{"compound": "a-InGaZnO4 (cooling rate 270 K/ps)", "system": "O atom (bonded to 2 In and 1 Zn; 3.39 Å from the defect) at an O vacancy (charge 0; the missing O was bonded to 1 In and 3 Zn; nearest metals In at 1.4 Å, Zn at 1.7 Å, Zn at 2.1 Å, Zn at 2.4 Å and Ga at 3.7 Å)", "method": "r2SCAN", "remark": "such values missed their lab check; a learned potential made the glass", "¹⁷O quadrupolar coupling constant C_Q [MHz]": 4.34, "EFG asymmetry parameter η": 0.65}